[r²SCAN on r²SCAN+rVV10 geometries] bare β-Si3N4 (0001) surface, surface N atom (bonded to 2 Si, and to Hf of the adsorbate; 0.2 Å below the adsorbate-free surface's top heavy atom; one of 3 alike) beside intact adsorbed Hf(NMe2)4, adsorbed at a surface density of 0.67 × 10¹⁴ per cm² (remark: the surface is metastable, as it has a lower form; partly dissociated, with a bond stretched by over 18%): ground-state Bader charge of N = -2.16 e, Bader charge of N with the core hole (hole charge included) = -1.64 e, range (max − min) of N 1s shifts over like atoms in the initial-state approximation = 0.21 eV
[r2SCAN meta-GGA] wurtzite AlN (P63mc), Ir on Al's site, charge +2, atom: N with 1 Ir at 1.93 Å and 3 Al at 1.95 Å, 1.9 Å from the defect: ground-state Bader charge of N = -1.76 e, defect-induced change in the Bader charge on nitrogen = 0.64 e
[r²SCAN on r²SCAN+rVV10 geometries] α-cristobalite SiO2(101) surface with 4.9 single silanol groups per nm², N atom (in C11H24N3Zr; bonded to 2 C and Zr; accepting an H bond from O; one of 2 alike) of reacted ZrCp(NMe2)3 (turned into C11H24N3Zr (with H from the slab, on O)), adsorbed at a surface density of 0.61 × 10¹⁴ per cm² (remark: other products may be lower): ground-state Bader charge of N = -1.28 e, Bader charge of N with the core hole (hole charge included) = -1.21 e, adsorbate Bader electron gain in the core-hole state (overstates charge transfer) = 0.13, range (max − min) of N 1s shifts over like atoms in the initial-state approximation = 0.23 eV
[r2SCAN meta-GGA] Si2N2O (Cmc21), O on N's site, charge -1 (remark: the vacancy's electrons may be shared out unevenly): q_Bader(N) averaged over 2 atoms 2.7 Å from the defect center = -2.31 e, O Bader charge (one atom, 2.9 Å from the defect center) = -1.62 e, q_Bader(N) averaged over 2 atoms 3.1 Å from the defect center = -2.29 e, N Bader charge (one atom, 3.3 Å from the defect center) = -2.29 e, Si Bader charge (one atom, 3.3 Å from the defect center) = 3.11 e, O Bader charge (one atom, 3.4 Å from the defect center) = -1.65 e
[r²SCAN on r²SCAN+rVV10 geometries] hydroxylated monoclinic HfO2(-111), with 2.3 terminal OH and 2.3 bridging OH per nm², N atom (bonded to H, C and Si, and to Hf of the surface; one of 2 alike) of intact adsorbed SiH2(NHtBu)2, coverage 0.76 per nm²: ground-state Bader charge of N = -1.45 e, Bader charge of N with the core hole (hole charge included) = -1.33 e, adsorbate Bader electron gain in the core-hole state (overstates charge transfer) = 0.23
[r2SCAN meta-GGA] monoclinic ZrO2(010) sandwiched between TiN(001) electrodes with an excess of 5.5 O atoms/nm², N atom (bonded to 5 Ti at 2.07 to 2.13 Å; 2.2 Å into the electrode from the electrode's outer plane) in a stack (remark: one small model of the interface): ground-state Bader charge of N = -1.74 e
[r²SCAN on r²SCAN+rVV10 geometries] Ru(0001), with a quarter layer of O in hcp hollows (2×2), N atom (bonded to 2 C) of intact adsorbed 1,2,4-triazole, coverage 0.99 per nm²: ground-state Bader charge of N = -1.24 e, Bader charge of N with the core hole (hole charge included) = -1.15 e, adsorbate Bader electron gain in the core-hole state (overstates charge transfer) = 0.55
[r²SCAN on r²SCAN+rVV10 geometries] surface-hydroxylated m-ZrO2(-111) (4.5 OH_br/nm²), N atom (in C11H24HfN3; bonded to H, 2 C and Hf; donating an H bond to O) of reacted HfCp(NMe2)3 (turned into C11H24HfN3 (with H from the slab, on O)), adsorbed at a surface density of 0.75 × 10¹⁴ per cm² (remark: other products may be lower): ground-state Bader charge of N = -1.24 e, Bader charge of N with the core hole (hole charge included) = -1.22 e, adsorbate Bader electron gain in the core-hole state (overstates charge transfer) = 0.12
[r²SCAN on r²SCAN+rVV10 geometries] bare Si(100) p(2×2) surface with tilted dimers, N atom (bonded to 2 C and Si, and to Si of the surface) of intact adsorbed SiMe3(NMe2), adsorbed at a surface density of 0.85 × 10¹⁴ per cm²: ground-state Bader charge of N = -1.59 e, Bader charge of N with the core hole (hole charge included) = -1.38 e, adsorbate Bader electron gain in the core-hole state (overstates charge transfer) = 0.21
[r²SCAN (VASP)] CSi (P63mc), N on C's site at the single Shockley stacking fault (3,1) on (0001), 4H polytype, Zhdanov notation read towards the Si face, charge state +1: net atomic charge of N from Bader analysis, site nearest the fault plane = -2.3 e, d_min(N–Si) at the site closest to the fault plane = 1.908 angstrom, off-site shift Δr(N) at the site closest to the fault = 0.00 angstrom, Q_Bader(N), far from the fault = -2.3 e, shortest N–Si bond length far from the fault = 1.907 angstrom, N off-site displacement (far from the fault plane) = 0.00 angstrom
[r2SCAN meta-GGA] zinc-blende BN, N_i center, charge state -1: N Bader charge (one atom, 0.0 Å from the defect center) = -1.53 e, N Bader charge (one atom, 1.3 Å from the defect center) = -1.53 e, q_Bader(B) averaged over 2 atoms 1.4 Å from the defect center = 2.21 e, q_Bader(B) averaged over 2 atoms 2.2 Å from the defect center = 2.21 e, q_Bader(N) averaged over 4 atoms 2.3 Å from the defect center = -2.20 e, q_Bader(B) averaged over 2 atoms 2.5 Å from the defect center = 2.19 e
[r²SCAN on r²SCAN+rVV10 geometries] clean TiN(100) surface, N atom (bonded to N, and to Ti of the surface) of intact adsorbed N2O, adsorbed at a surface density of 0.86 × 10¹⁴ per cm² (remark: at best metastable, as a reacted form is lower): ground-state Bader charge of N = -0.27 e, Bader charge of N with the core hole (hole charge included) = -0.69 e, adsorbate Bader electron gain in the core-hole state (overstates charge transfer) = 0.87
[r²SCAN on r²SCAN+rVV10 geometries] bare CoSi2(111), ending in a Si-Co-Si trilayer, N atom (bonded to H and 2 C) of intact adsorbed pyrrole, coverage 0.91 per nm²: ground-state Bader charge of N = -1.33 e, Bader charge of N with the core hole (hole charge included) = -1.28 e, adsorbate Bader electron gain in the core-hole state (overstates charge transfer) = 0.75
[r²SCAN on r²SCAN+rVV10 geometries] Ir(111) surface with a 1/4 ML (2×2) oxygen overlayer in fcc hollow sites, N atom (bonded to 2 C and Sn; one of 2 alike) of intact adsorbed Sn(NMe2)4, adsorbed at a surface density of 0.98 × 10¹⁴ per cm² (remark: partly dissociated, with a bond stretched by over 18%): ground-state Bader charge of N = -1.28 e, Bader charge of N with the core hole (hole charge included) = -1.18 e, adsorbate Bader electron gain in the core-hole state (overstates charge transfer) = 0.65, range (max − min) of N 1s shifts over like atoms in the initial-state approximation = 0.21 eV
[r²SCAN on r²SCAN+rVV10 geometries] Mo(110)-(2×1) with 0.5 ML of O in threefold hollow sites, N atom (in C9H17N2Zr; bonded to 2 C and Zr) of reacted ZrCp(NMe2)3 (split into C9H17N2Zr (on Mo and O) and C2H6N (on Mo)), adsorbed at a surface density of 0.89 × 10¹⁴ per cm² (remark: other products may be lower): ground-state Bader charge of N = -1.24 e, Bader charge of N with the core hole (hole charge included) = -1.19 e, adsorbate Bader electron gain in the core-hole state (overstates charge transfer) = 0.61
[r2SCAN meta-GGA] wurtzite GaN (P63mc), As on Ga's site, charge 0: q_Bader(N) averaged over 3 atoms 1.9 Å from the defect center = -1.53 e, N Bader charge (one atom, 2.7 Å from the defect center) = -1.61 e, q_Bader(Ga) averaged over 6 atoms 3.2 Å from the defect center = 1.61 e, q_Bader(Ga) averaged over 5 atoms 3.3 Å from the defect center = 1.61 e, Ga Bader charge (one atom, 4.9 Å from the defect center) = 1.67 e, q_Bader(N) averaged over 3 atoms 5.0 Å from the defect center = -1.62 e
[r²SCAN on r²SCAN+rVV10 geometries] adsorbate-free Co (0001) facet, N atom (bonded to 3 Co of the surface) of reacted NF3 (split into N (on Co) and 3 × F (on Co)), adsorbed at a surface density of 1.19 × 10¹⁴ per cm² (remark: other products may be lower): ground-state Bader charge of N = -0.93 e, Bader charge of N with the core hole (hole charge included) = -1.01 e, on-site spin magnetic moment μ_s of N (ground state, no core hole) = 0.10 Bohr magnetons, local spin magnetic moment on N in the core-hole state = 0.25 Bohr magnetons, adsorbate Bader electron gain in the core-hole state (overstates charge transfer) = 1.08
[r2SCAN meta-GGA] Pd (Fm-3m), N_i center, N at its most stable position as ranked without ZPE, 4 Pd in the first coordination shell (remark: run without spin, though r2SCAN would give the crystal moments): Bader charge on N = -0.61 e, QTAIM atomic basin volume of N = 7.5 Å^3
[r2SCAN meta-GGA] Pd2Si (P-62m), N trapped at a vacancy of Pd, lowest-energy Pd site, N coordinated to 2 Si: Bader charge on N = -1.80 e, QTAIM atomic basin volume of N = 13.0 Å^3
[r²SCAN on r²SCAN+rVV10 geometries] gaseous tetrakis(dimethylamido)titanium (Ti(NMe2)4), N atom (bonded to 2 C and Ti; one of 4 alike), free gas-phase molecule: ground-state Bader charge of N = -1.27 e, Bader charge of N with the core hole (hole charge included) = -1.19 e
[r²SCAN on r²SCAN+rVV10 geometries] clean RuAl(110) surface, N atom (bonded to N) of intact adsorbed N2, adsorbed at a surface density of 1.00 × 10¹⁴ per cm²: ground-state Bader charge of N = 0.30 e, Bader charge of N with the core hole (hole charge included) = -0.64 e, adsorbate Bader electron gain in the core-hole state (overstates charge transfer) = 0.99
[r2SCAN meta-GGA] NiAl (Pm-3m), N trapped at a vacancy of Ni, N next to 1 Ni and 4 Al: Bader charge on N = -2.23 e, QTAIM atomic basin volume of N = 13.5 Å^3
[r²SCAN on r²SCAN+rVV10 geometries] pristine rutile TiO2(110), N atom (in C6H18HfN3; bonded to 2 C and Hf; N-C 1.45 Å, N-Hf 2.04 Å) of the adsorbed product of the step Hf(NMe2)4 → Hf(NMe2)3* + NMe2*, adsorbed at a surface density of 0.87 × 10¹⁴ per cm² (remark: the product may have lower forms): ground-state Bader charge of N = -1.29 e, Bader charge of N with the core hole (hole charge included) = -1.20 e, adsorbate Bader electron gain in the core-hole state (overstates charge transfer) = 0.26
[r²SCAN on r²SCAN+rVV10 geometries] F/a-Al2O3 at 7.2 F atoms nm⁻², N atom (bonded to 2 C, and to Al of the surface) of intact adsorbed pyridine, adsorbed at a surface density of 0.90 × 10¹⁴ per cm² (remark: one small patch, and a learned potential made the glass; the surface is metastable, as it has a lower form): ground-state Bader charge of N = -1.47 e, Bader charge of N with the core hole (hole charge included) = -1.27 e, adsorbate Bader electron gain in the core-hole state (overstates charge transfer) = 0.10
[r2SCAN meta-GGA] GaInO4Zn (P2/m), N_i center, Ga and Zn ordered in rows, charge +3, atom: N with 2 O at 1.26 to 1.29 Å and 1 In at 2.33 Å, part of the defect: ground-state Bader charge of N = 0.53 e